LAK on r²SCAN geometries run on reduced-density amorphous InGaZnO4 (ρ = 5.53 g cm⁻³), O atom (bonded to 2 In and 1 Zn at 2.01 to 2.11 Å), undefected host, quenched structure no. 8 (remark: such values missed their lab check; a learned potential made the glass) finished: oxygen-17 quadrupolar coupling C_Q = 4.74 MHz